{"compound": "hydroxylated anatase TiO2(001), with 4.7 terminal OH per nm²", "system": "reaction O-H* + O-TiBr3* → (O)2TiBr2* + HBr (later ligand exchange; following O-H* + TiBr4 → O-TiBr3* + HBr; the grafted Ti is bonded to one O and one OH of the surface), 1.28 nm² cell", "method": "rev-vdW-DF2//r2SCAN+rVV10", "remark": "not checked against measurements", "reaction energy including product desorption [eV]": 0.35, "reaction energy ΔE before by-product desorption, products adsorbed [eV]": 0.12, "desorption energy E_des (gaseous product) [eV]": 0.23}
{"compound": "substrate-free HfO2 film 5 cation layers thick, cut parallel to the (101) plane of the tetragonal P42/nmc crystal", "system": "indices based on a 3.6 × 3.6 × 5.2 Å unit cell, Cl substituted for 1 O per 45 Å² on each face, 2 Cl per O removed", "method": "one-shot HSE06 on r2SCAN+rVV10 orbitals and geometries", "remark": "not checked against measurements; the bare film is only metastable", "ΔE per O → 2 Cl exchange vs. the bare slab (HCl in, H2O out, negative if favorable) [eV]": -2.043, "change in ionization potential relative to the bare film (from the bulk VBM, averaged over both surfaces) [eV]": 1.02}
{"compound": "clean Cu2O(111) surface", "system": "reacted GaEt3 (split into C4H10Ga (on O) and C2H5CuO (with CuO from the slab, with no bond to the surface)), coverage = 0.81/nm2", "method": "r2SCAN on r2SCAN+rVV10 geometries", "remark": "another termination may be more stable; the surface is metastable, as it has a lower form; includes a rearrangement of the slab; other products may be lower", "ΔE_vac relative to the adsorbate-free surface [eV]": -0.62}
{"compound": "zinc-blende GaAs", "system": "S substituting for As paired with a missing Ga atom (S_As–v_Ga), charge -2, atom: S with 3 Ga at 2.37 Å, part of the defect", "method": "HSE06 ΔSCF on r2SCAN geometries", "remark": "such values missed their lab check, which had only other elements; one k-point can split like atoms by about 0.3 eV", "ΔE_B(S 2p) relative to S_As (q = +1) [eV]": -1.25}